Task: estimate the GGA-PBEsol result for a (10$\bar{1}$0)-oriented surface of Al$_4$PtSi (R$\bar{3}$m, No. 166) (thickness t = 7.3 Å).
Answer: E$_{surf}$ 1.35 J/m²

Task: estimate the HSEsol result for a sheet of HgGaTeI (P3m1) (2 layers) (remark: doubtful).
Answer: conduction band minimum below the vacuum level 3.74 eV

Task: estimate the HSE06 result for the v$_{\mathrm{N}}^{0}$ defect (site 3 of 7) in Al$_2$InSc$_4$N$_7$ (Cm, No. 8) (42-atom supercell, elemental reference states).
Answer: formation energy 4.30 eV

Task: estimate the r²SCAN result for a (1 0 0)-oriented surface of Cu$_2$Co$_5$ (Immm, No. 71) (thickness t = 6.2 Å).
Answer: work function Φ 4.38 eV

Task: estimate the GGA-PBEsol result for the v$_{\mathrm{Ga}}^{0}$ defect (site 3 of 5) in Ga$_5$InAs$_3$Sb$_3$ (Pmm2, No. 25) (24-atom supercell, elemental reference states).
Answer: formation energy 1.77 eV

Task: estimate the rMS-RPBEl result for the (100) surface of Nb5Bi (Cmmm) (9.2 Å film) (remark: doubtful: it includes the strain energy of another functional's geometry).
Answer: E$_{surf}$ 1.78 J/m²

Q: What does r²SCAN give for ordered Co$_3$Si$_{1.5}$Ge$_{0.5}$ (Cm, No. 8)?
A: The ΔH$_f$ is -0.21 eV per atom.

Q: What does SevenNet-0 (machine-learned potential) give for NiCo$_2$Rh (P3m1, No. 156) (remark: without LO-TO splitting)?
A: The highest phonon wavenumber at q = 0 (without LO–TO splitting) is 287 cm-1.

Task: estimate the B3LYP result for Pt$_3$Cs$_6$CP$_5$ (P1, No. 1) (well-separated dopants) (remark: doubtful: it includes the strain energy of another functional's geometry).
Answer: pair association energy (negative favors association) 0.035 eV

Q: What does r2SCAN+SOC give for a (1 1 0)-oriented surface of ordered Mg$_{0.5}$Zn$_{0.5}$La (P4/mmm, No. 123) (thickness t = 5.3 Å) (remark: doubtful: it includes the strain energy of another functional's geometry)?
A: The E$_{surf}$ is 0.83 J/m².

Task: estimate the PBEsol+D3(BJ) result for a two-dimensional (2D) nanosheet of ordered In$_{0.75}$Ga$_{0.25}$Te$_{0.125}$Se$_{0.875}$ (Cm, No. 8) (N = 2 layers) (remark: doubtful).
Answer: conduction band minimum below the vacuum level 4.23 eV

Task: estimate the r²SCAN result for the (010) surface of Ir5Pt (Cmmm) (5.8 Å film).
Answer: DOS within ~0.2 eV of E$_F$ 1.281 states/eV per atom

Task: estimate the r2SCAN+D3(BJ) result for the S$_{\mathrm{As}}$ defect (site 2 of 2) in Ba$_2$GeAs$_2$ (P2$_1$/c, No. 14) (1 out of 16) (remark: doubtful: it includes the strain energy of another functional's geometry).
Answer: substitution energy -0.86 eV

Q: What does HSE06 give for a (0001)-oriented surface of Sn$_2$Ta (P6$_4$22, No. 181) (thickness t = 14.8 Å)?
A: The theoretical E$_g$ is 0.00 eV.

Task: estimate the HSE06 result for TiCoAl (I4mm).
Answer: DOS within ~0.4 eV of E$_F$ 0.608 states/eV per atom

Q: What does GGA-PBEsol give for the Ge$_{\mathrm{Pb}}$ defect (site 3 of 3) in Sn$_2$Pb$_3$S$_4$Se (C2, No. 5) (1 out of 15)?
A: The theoretical energy separation between the highest filled and lowest empty states is 0.000 eV.